We ran LAK on r²SCAN geometries on an O atom (bonded to 1 In, 1 Ga and 1 Zn; 3.59 Å from the defect) at an O vacancy (charge 0; the missing O was bonded to 2 Ga and 1 Zn; nearest metals Ga at 2.1 Å, Ga at 2.4 Å, Zn at 2.6 Å, In at 3.6 Å and In at 3.6 Å) in amorphous InGaZnO$_{4}$ with a low mass density of 4.75 g cm⁻³ (remark: such values missed their lab check; a learned potential made the glass) and found that its quadrupole coupling C_Q of ¹⁷O is 4.34 MHz.